Calculated properties

Compound & System & Method & Remark & Log10 of the rate constant of desorption of the gaseous product in s⁻¹ (250 °C) \\
\hline
non-crystalline SiO2 with 4.1 surface OH groups per square nanometer & reaction [C2H3O2]* + Ru(tmm)(CO)3 → [C2H3O2]Ru(tmm)(CO)2* + CO (Ru(tmm)(CO)3 = tricarbonyl(trimethylenemethane)ruthenium) at a full inhibitor layer of acetic acid (bound by AcOH + OH* → C2H3O2* + H2O; 3.4 per nm²), 1.45 nm² cell, gas at 10 Pa & transition-state theory on optB88-vdW//r2SCAN+rVV10 & not checked against measurements; one patch of a glass that a learned potential made; the slab has a lower form; with estimated vibrations & 12.9 \\